When a N_O center in C-type Y₂O₃ (charge 0, spin 1/2, about C1 symmetry, nucleus: Y with 5 O at 2.26 to 2.32 Å and 1 N at 2.29 Å, 2.29 Å from the atom with the most spin) is calculated with PBEsol on HSE06 geometries (remark: the isotropic part lacks core polarization), the isotropic ⁸⁹Y hyperfine coupling a is 7.46 MHz and the axial ⁸⁹Y hyperfine coupling b (A∥ = a + 2b) is -0.09 MHz.